Compound	Symmetry	Method	Anisotropic Eliashberg T_c [K]
Ti2MoC3	#62	anisotropic Eliashberg theory in PBEsol	9.9